Computed values

Ga1 In1 S1 Se1, nanosheet, +1% equibiaxial in-plane strain / GGA-PBE (remark: doubtful) / electron affinity: 4.82 eV
GaSe, sheet, -1.5% uniaxial strain in its plane, at right angles to a shortest lattice vector / PBE+SOC / electron affinity: 3.90 eV
Ga4 S1 Se1 Te2, nanosheet / GGA-PBEsol (remark: doubtful) / electron affinity: 3.93 eV
Ga2 In4 S1 Se5, nanosheet, -1.5% equibiaxial in-plane strain / GGA-PBEsol (remark: doubtful) / electron affinity: 4.10 eV